| crystal | system | functional | remark | result |
|---|---|---|---|---|
| a Si dangling bond (backed by three O) near the interface of nitrided SiO2 on Si(001) | 5.8 Å into the amorphous SiO2 from interface 1, total charge 0, reaction: Si• + H2 → Si-H + H | HSE06 + transition-state theory with a kT/h prefactor | one path at one site in one model; this method missed its lab check | log10 k_f (k_f in s⁻¹, ZPE-corrected) at 125 °C 10.2; log10 k_f (k_f in s⁻¹, ZPE-corrected) at 400 °C 11.5; log10(k_reverse [s⁻¹]) at 125 °C, incl. ZPE 11.0; log10(k_reverse [s⁻¹]) at 400 °C, incl. ZPE 12.0 |
| a regular O atom near the interface of amorphous Al2O3 on amorphous In3GaZn2O8 | 0.4 Å into the amorphous Al2O3 from interface 2, total charge +1, reaction: O-H → H on another O, sought towards the channel's middle | HISS + transition-state theory with a kT/h prefactor | one path at one site in one model; not checked against measurements | log10 k_f (k_f in s⁻¹, ZPE-corrected) at 125 °C 5.3; log10 k_f (k_f in s⁻¹, ZPE-corrected) at 400 °C 8.6; log10(k_reverse [s⁻¹]) at 125 °C, incl. ZPE -1.8; log10(k_reverse [s⁻¹]) at 400 °C, incl. ZPE 4.4 |
| an O vacancy near the interface of amorphous HfO2 on amorphous In3GaZn2O8 | 0.0 Å into the amorphous HfO2 from interface 2, total charge +2, reaction: H in the O vacancy + H on a nearby anion → the vacancy + H2 | r2SCAN + transition-state theory with a kT/h prefactor | one path at one site in one model; the reactants have a lower arrangement; not checked against measurements | log10 k_f (k_f in s⁻¹, ZPE-corrected) at 125 °C 10.3; log10 k_f (k_f in s⁻¹, ZPE-corrected) at 400 °C 11.6 |
| C3≡Si• dangling bond near the SiO2/4H-SiC(11-20) interface | 0.8 Å into the 4H-SiC from interface 1, total charge 0, reaction: Si• + H2 → Si-H + H | r2SCAN + transition-state theory with a kT/h prefactor | one path at one site in one model; the same calculation in HSE06 missed its lab check | log10 k_f (k_f in s⁻¹, ZPE-corrected) at 125 °C 5.9; log10 k_f (k_f in s⁻¹, ZPE-corrected) at 400 °C 9.0 |
| Ge3≡Ge• dangling bond near the SiO2/Ge(001) interface | 0.7 Å into the Ge from interface 1, total charge +1, reaction: Ge-H + H on an anion → bare Ge + H2 | HSE06 + transition-state theory with a kT/h prefactor | one path at one site in one model; the reactants have a lower arrangement; not checked against measurements | log10 k_f (k_f in s⁻¹, ZPE-corrected) at 125 °C 6.6; log10 k_f (k_f in s⁻¹, ZPE-corrected) at 400 °C 9.4 |
| dangling bond on an N atom bonded to two Si and one Ga, near Si3N4/polar-GaN interfaces | 1.1 Å into the amorphous Si3N4 from interface 1, the Ga face, (0001), of GaN against Si3N4, total charge 0, reaction: N-H → bare N + H on a nearby anion | RPBE + transition-state theory with a kT/h prefactor | one path at one site in one model; not checked against measurements | log10 k_f (k_f in s⁻¹, ZPE-corrected) at 125 °C -12.3; log10 k_f (k_f in s⁻¹, ZPE-corrected) at 400 °C -1.7; log10(k_reverse [s⁻¹]) at 125 °C, incl. ZPE -10.7; log10(k_reverse [s⁻¹]) at 400 °C, incl. ZPE -0.8 |
| Si₂Ge≡Si• centre near the interface of SiO2 on Si0.5Ge0.5(001) pseudomorphically strained to Si | 0.8 Å into the Si0.5Ge0.5 from interface 2, total charge 0, reaction: Si• + H2 → Si-H + H | r2SCAN+rVV10 + transition-state theory with a kT/h prefactor | one path at one site in one model; the released atom ends up bonded, not free; the same calculation in HSE06 missed its lab check | log10 k_f (k_f in s⁻¹, ZPE-corrected) at 125 °C 1.3; log10 k_f (k_f in s⁻¹, ZPE-corrected) at 400 °C 6.3 |
| a-Al2O3/a-InGa3Zn2O8 interface with a nearby oxygen vacancy | 1.7 Å into the amorphous InGa3Zn2O8 from interface 2, total charge 0, reaction: the O vacancy + H2 → 2 H on its cations | RPBE + transition-state theory with a kT/h prefactor | one path at one site in one model; more than one step, with one saddle converged; not checked against measurements | log10 k_f (k_f in s⁻¹, ZPE-corrected) at 125 °C -1.0; log10 k_f (k_f in s⁻¹, ZPE-corrected) at 400 °C 4.9; log10(k_reverse [s⁻¹]) at 125 °C, incl. ZPE -0.2; log10(k_reverse [s⁻¹]) at 400 °C, incl. ZPE 5.4 |
| a-HfO2/a-InGaZnO4 interface with a nearby oxygen vacancy | 1.1 Å into the amorphous HfO2 from interface 1, total charge +1, reaction: H in the O vacancy → the vacancy + H on a nearby anion | HISS + transition-state theory with a kT/h prefactor | one path at one site in one model; an end point may not be fully relaxed; may include a change elsewhere in the stack; not checked against measurements | log10 k_f (k_f in s⁻¹, ZPE-corrected) at 125 °C -22.8; log10 k_f (k_f in s⁻¹, ZPE-corrected) at 400 °C -8.0 |
| a-Al2O3/a-InGaZnO4 interface with a nearby oxygen vacancy | 6.6 Å into the amorphous InGaZnO4 from interface 2, total charge +1, reaction: H in the O vacancy → the vacancy + H on a nearby anion | HISS + transition-state theory with a kT/h prefactor | one path at one site in one model; not checked against measurements | log10 k_f (k_f in s⁻¹, ZPE-corrected) at 125 °C -10.8; log10 k_f (k_f in s⁻¹, ZPE-corrected) at 400 °C -0.9; log10(k_reverse [s⁻¹]) at 125 °C, incl. ZPE -3.7; log10(k_reverse [s⁻¹]) at 400 °C, incl. ZPE 3.3 |
| Si3≡Si• dangling bond near the Si2N2O/Si(001) interface | 1.0 Å into the Si from interface 2, total charge 0, reaction: Si-H + HF → Si-F + H2 | HSE06 + transition-state theory with a kT/h prefactor | one path at one site in one model; the bonds that change differ from those named; not checked against measurements | log10 k_f (k_f in s⁻¹, ZPE-corrected) at 125 °C -6.3; log10 k_f (k_f in s⁻¹, ZPE-corrected) at 400 °C 1.8; log10(k_reverse [s⁻¹]) at 125 °C, incl. ZPE -13.3; log10(k_reverse [s⁻¹]) at 400 °C, incl. ZPE -2.4 |
| Si3≡Si• dangling bond near the Al2O3/Si(001) interface | 0.9 Å into the Si from interface 1, the upper (001) face of Si against Al2O3, total charge 0, reaction: Si-H → H in one of that atom's back bonds | HSE06 + transition-state theory with a kT/h prefactor | one path at one site in one model; this method missed its lab check | log10 k_f (k_f in s⁻¹, ZPE-corrected) at 125 °C -9.0; log10 k_f (k_f in s⁻¹, ZPE-corrected) at 400 °C 0.2; log10(k_reverse [s⁻¹]) at 125 °C, incl. ZPE 3.1; log10(k_reverse [s⁻¹]) at 400 °C, incl. ZPE 7.3 |
| a Ga dangling bond (backed by two Sb and one O) near the interface of Al2O3 on Ga-terminated GaSb(001) | 0.2 Å into the GaSb from interface 1, the upper cation-terminated (001) face of GaSb against Al2O3, total charge 0, reaction: Ga• + H2 → Ga-H + H | RPBE + transition-state theory with a kT/h prefactor | one path at one site in one model; the released atom ends up bonded, not free; not checked against measurements | log10 k_f (k_f in s⁻¹, ZPE-corrected) at 125 °C -1.9; log10 k_f (k_f in s⁻¹, ZPE-corrected) at 400 °C 4.4 |
| a Si dangling bond (backed by two Si and one O) near the interface of HfO2/SiO2 on Si(001) | 0.5 Å into the Si from interface 4, the lower (001) face of Si against SiO2, total charge 0, reaction: Si• + H2O → Si-OH + H | r2SCAN + transition-state theory with a kT/h prefactor | one path at one site in one model; the released atom ends up bonded, not free; not checked against measurements | log10 k_f (k_f in s⁻¹, ZPE-corrected) at 125 °C -2.2; log10 k_f (k_f in s⁻¹, ZPE-corrected) at 400 °C 4.2; log10(k_reverse [s⁻¹]) at 125 °C, incl. ZPE -5.6; log10(k_reverse [s⁻¹]) at 400 °C, incl. ZPE 2.2 |
| regular zinc-oxygen bond near the interface of amorphous SiO2 on amorphous InGaZnO4 | 0.6 Å into the amorphous SiO2 from interface 1, total charge 0, reaction: Zn-O + H2O → Zn-OH + H-O | HSE06 + transition-state theory with a kT/h prefactor | one path at one site in one model; the bonds that change differ from those named; not checked against measurements | log10 k_f (k_f in s⁻¹, ZPE-corrected) at 125 °C -13.1; log10 k_f (k_f in s⁻¹, ZPE-corrected) at 400 °C -2.2; log10(k_reverse [s⁻¹]) at 125 °C, incl. ZPE 10.1; log10(k_reverse [s⁻¹]) at 400 °C, incl. ZPE 11.5 |
| a-HfO2/a-InGaZn4O7 interface with a nearby oxygen vacancy | 2.0 Å into the amorphous InGaZn4O7 from interface 2, total charge +1, reaction: H in the O vacancy → the vacancy + H on a nearby anion | HSE06 + transition-state theory with a kT/h prefactor | one path at one site in one model; may include a change elsewhere in the stack; not checked against measurements | log10 k_f (k_f in s⁻¹, ZPE-corrected) at 125 °C -10.6; log10 k_f (k_f in s⁻¹, ZPE-corrected) at 400 °C -0.8; log10(k_reverse [s⁻¹]) at 125 °C, incl. ZPE -5.6; log10(k_reverse [s⁻¹]) at 400 °C, incl. ZPE 2.2 |
| threefold-coordinated Si with back bonds to one Ge, one O and one Si near the interface of HfO2/SiO2 on Si-strained Si0.75Ge0.25(001) | 0.6 Å into the Si0.75Ge0.25 from interface 1, the upper (001) face of Si0.75Ge0.25 against SiO2, total charge 0, reaction: among the atoms of Si-Cl + H2O, a step that breaks Si-Cl and O-H and forms Si-O, Hf-Cl and O-H | r2SCAN+rVV10 + transition-state theory with a kT/h prefactor | one path at one site in one model; a more direct path may be much lower; not checked against measurements | log10 k_f (k_f in s⁻¹, ZPE-corrected) at 125 °C -10.8; log10 k_f (k_f in s⁻¹, ZPE-corrected) at 400 °C -0.9; log10(k_reverse [s⁻¹]) at 125 °C, incl. ZPE -36.4; log10(k_reverse [s⁻¹]) at 400 °C, incl. ZPE -16.0 |
| twofold-coordinated N with a dangling bond (bonded to two Si) near the Si3N4/Si(001) interface | 1.6 Å into the amorphous Si3N4 from interface 1, total charge 0, reaction: N-H + H′2 → N-H′ + HH′ | HISS + transition-state theory with a kT/h prefactor | one path at one site in one model; an end point may not be fully relaxed; more than one step, with one saddle converged; not checked against measurements | log10 k_f (k_f in s⁻¹, ZPE-corrected) at 125 °C -17.6; log10 k_f (k_f in s⁻¹, ZPE-corrected) at 400 °C -4.9; log10(k_reverse [s⁻¹]) at 125 °C, incl. ZPE -17.6; log10(k_reverse [s⁻¹]) at 400 °C, incl. ZPE -4.9 |
| O vacancy near the interface of monoclinic-phase HfO2(001) on an amorphous SiO2 layer | 0.5 Å into the monoclinic HfO2 from interface 2, total charge +1, reaction: H in the O vacancy → the vacancy + H on a nearby anion | HISS + transition-state theory with a kT/h prefactor | one path at one site in one model; not checked against measurements | log10 k_f (k_f in s⁻¹, ZPE-corrected) at 125 °C -20.5; log10 k_f (k_f in s⁻¹, ZPE-corrected) at 400 °C -6.6; log10(k_reverse [s⁻¹]) at 125 °C, incl. ZPE 8.0; log10(k_reverse [s⁻¹]) at 400 °C, incl. ZPE 10.2 |
| silicon dangling bond with back bonds to two oxygen atoms and one silicon atom near the interface of SiO2 with Si0.75Ge0.25(110) strained to match the silicon lattice | 1.4 Å into the amorphous SiO2 from interface 1, total charge 0, reaction: Si-H + HF → Si-F + H2 | r2SCAN+rVV10 + transition-state theory with a kT/h prefactor | one path at one site in one model; not checked against measurements | log10 k_f (k_f in s⁻¹, ZPE-corrected) at 125 °C -3.7; log10 k_f (k_f in s⁻¹, ZPE-corrected) at 400 °C 3.3 |
| an As dangling bond (backed by two Ga and one As) near the interface of Al2O3 on As-terminated GaAs(001) | 1.2 Å into the GaAs from interface 1, the upper As-terminated (001) face of GaAs against Al2O3, total charge 0, reaction: As• + H2 → As-H + H | LC-ωPBE + transition-state theory with a kT/h prefactor | one path at one site in one model; the dangling bond's spin starts on another atom; a route with other bond changes is lower; the released atom ends up bonded, not free; not checked against measurements | log10 k_f (k_f in s⁻¹, ZPE-corrected) at 125 °C 4.5; log10 k_f (k_f in s⁻¹, ZPE-corrected) at 400 °C 8.2; log10(k_reverse [s⁻¹]) at 125 °C, incl. ZPE 2.5; log10(k_reverse [s⁻¹]) at 400 °C, incl. ZPE 7.0 |
| a-HfO2/a-In2O3 interface with a nearby oxygen vacancy | 2.0 Å into the amorphous HfO2 from interface 1, total charge +1, reaction: H in the O vacancy → the vacancy + H on a nearby anion | HISS + transition-state theory with a kT/h prefactor | one path at one site in one model; not checked against measurements | log10 k_f (k_f in s⁻¹, ZPE-corrected) at 125 °C -8.2; log10 k_f (k_f in s⁻¹, ZPE-corrected) at 400 °C 0.6 |
| regular Si-Si bond near the interface of SiO2 on relaxed Si0.25Ge0.75(001) | 0.7 Å into the Si0.25Ge0.75 from interface 2, total charge 0, reaction: Si-Si + H2 → Si-H + H-Si | r2SCAN + transition-state theory with a kT/h prefactor | one path at one site in one model; a route with other bond changes is lower; not checked against measurements | log10 k_f (k_f in s⁻¹, ZPE-corrected) at 125 °C -6.0; log10 k_f (k_f in s⁻¹, ZPE-corrected) at 400 °C 2.0; log10(k_reverse [s⁻¹]) at 125 °C, incl. ZPE -10.8; log10(k_reverse [s⁻¹]) at 400 °C, incl. ZPE -0.9 |
| oxygen vacancy near the interface of silicon (001) with Si4O5N2 | 1.9 Å into the amorphous Si4O5N2 from interface 1, total charge 0, reaction: Si-Si + H2 → Si-H + H-Si | RPBE + transition-state theory with a kT/h prefactor | one path at one site in one model; not checked against measurements | log10 k_f (k_f in s⁻¹, ZPE-corrected) at 125 °C -8.5; log10 k_f (k_f in s⁻¹, ZPE-corrected) at 400 °C 0.5; log10(k_reverse [s⁻¹]) at 125 °C, incl. ZPE -11.7; log10(k_reverse [s⁻¹]) at 400 °C, incl. ZPE -1.4 |
| a-Al2O3/a-InGaZn4O7 interface with a nearby oxygen vacancy | 6.7 Å into the amorphous InGaZn4O7 from interface 2, total charge 0, reaction: the O vacancy + H2 → 2 H on its cations | RPBE + transition-state theory with a kT/h prefactor | one path at one site in one model; not checked against measurements | log10 k_f (k_f in s⁻¹, ZPE-corrected) at 125 °C 5.1; log10 k_f (k_f in s⁻¹, ZPE-corrected) at 400 °C 8.5 |
| Ge3≡Ge• dangling bond near the GeO2/Ge(001) interface | 0.9 Å into the Ge from interface 1, total charge 0, reaction: Ge-H + H′2 → Ge-H′ + HH′ | RPBE + transition-state theory with a kT/h prefactor | one path at one site in one model; not checked against measurements | log10 k_f (k_f in s⁻¹, ZPE-corrected) at 125 °C -20.5; log10 k_f (k_f in s⁻¹, ZPE-corrected) at 400 °C -6.6; log10(k_reverse [s⁻¹]) at 125 °C, incl. ZPE -22.7; log10(k_reverse [s⁻¹]) at 400 °C, incl. ZPE -7.9 |
| near-interface Si dangling bond with three N back-bonds at Si3N4 on both polar faces of Al0.25Ga0.75N | 5.1 Å into the amorphous Si3N4 from interface 2, the N face, (000-1), of Al0.25Ga0.75N against Si3N4, total charge 0, reaction: Si-H + HF → Si-F + H2 | HISS + transition-state theory with a kT/h prefactor | one path at one site in one model; not checked against measurements | log10 k_f (k_f in s⁻¹, ZPE-corrected) at 125 °C -9.3; log10 k_f (k_f in s⁻¹, ZPE-corrected) at 400 °C 0.0; log10(k_reverse [s⁻¹]) at 125 °C, incl. ZPE 3.2; log10(k_reverse [s⁻¹]) at 400 °C, incl. ZPE 7.4 |
| threefold-coordinated Si with back bonds to one Ge, one O and one Si near the interface of HfO2/SiO2 on Si-strained Si0.5Ge0.5(001) | 0.4 Å into the Si0.5Ge0.5 from interface 4, the lower (001) face of Si0.5Ge0.5 against SiO2, total charge 0, reaction: Si• + H2 → Si-H + H | HSE06 + transition-state theory with a kT/h prefactor | one path at one site in one model; the released atom ends up bonded, not free; this method missed its lab check | log10 k_f (k_f in s⁻¹, ZPE-corrected) at 125 °C 2.2; log10 k_f (k_f in s⁻¹, ZPE-corrected) at 400 °C 6.8 |
| Si3≡Si• dangling bond near the HfO2/Si(001) interface | 0.7 Å into the Si from interface 2, the lower (001) face of Si against HfO2, total charge 0, reaction: Si• + H2O → Si-OH + H | r2SCAN+rVV10 + transition-state theory with a kT/h prefactor | one path at one site in one model; the released atom ends up bonded, not free; an end point may not be fully relaxed; more than one step, with one saddle converged; not checked against measurements | log10 k_f (k_f in s⁻¹, ZPE-corrected) at 125 °C 8.2; log10 k_f (k_f in s⁻¹, ZPE-corrected) at 400 °C 10.4 |
| Si dangling bond (two Si and one O back bonds) near the interface of Hf0.5Zr0.5O2 on Si(001) with a SiO2 interlayer | 0.6 Å into the Si from interface 1, the upper (001) face of Si against SiO2, total charge 0, reaction: Si• + H2 → Si-H + H | r2SCAN + transition-state theory with a kT/h prefactor | one path at one site in one model; the released atom ends up bonded, not free; the same calculation in HSE06 missed its lab check | log10 k_f (k_f in s⁻¹, ZPE-corrected) at 125 °C 3.8; log10 k_f (k_f in s⁻¹, ZPE-corrected) at 400 °C 7.7; log10(k_reverse [s⁻¹]) at 125 °C, incl. ZPE 6.0; log10(k_reverse [s⁻¹]) at 400 °C, incl. ZPE 9.1 |
| a regular Al-O bond near the interface of Al2O3 on GaN(0001) | 1.6 Å into the amorphous Al2O3 from interface 1, the Ga face, (0001), of GaN against Al2O3, total charge 0, reaction: Al-O + H2O → Al-OH + H-O | HSE06 + transition-state theory with a kT/h prefactor | one path at one site in one model; the bonds that change differ from those named; more than one step, with one saddle converged; not checked against measurements | log10 k_f (k_f in s⁻¹, ZPE-corrected) at 125 °C 0.1; log10 k_f (k_f in s⁻¹, ZPE-corrected) at 400 °C 5.6; log10(k_reverse [s⁻¹]) at 125 °C, incl. ZPE 6.1; log10(k_reverse [s⁻¹]) at 400 °C, incl. ZPE 9.1 |
| a-HfO2/a-Al2O3 interface with a nearby oxygen vacancy | 5.0 Å into the amorphous Al2O3 from interface 1, total charge +2, reaction: H in the O vacancy + H on a nearby anion → the vacancy + H2 | HISS + transition-state theory with a kT/h prefactor | one path at one site in one model; not checked against measurements | log10 k_f (k_f in s⁻¹, ZPE-corrected) at 125 °C -2.2; log10 k_f (k_f in s⁻¹, ZPE-corrected) at 400 °C 4.2; log10(k_reverse [s⁻¹]) at 125 °C, incl. ZPE 9.4; log10(k_reverse [s⁻¹]) at 400 °C, incl. ZPE 11.1 |